Calculated properties

With DFT-PBE, we obtain for Ba3Cd2Sb4 (space group C2/m) (+2% uniaxial strain along [010], other dimensions held) an energy relative to the unstrained cell of 2.203 meV/atom and a uniaxial stress, positive in tension of 1.065 GPa. Calculations on InScSe3 (space group No. 119) (-1.5% (001) biaxial strain) with DFT-PBEsol yield a volume of 25.2 Å³ per atom. Calculations on a sheet of ZrTiSe3Te with DFT (r2SCAN) (remark: doubtful) yield a work function of 5.11 eV. With DFT-PBE, we obtain for TiBe2GeO6 (space group No. 146) an energy of formation of -2.28 eV per atom.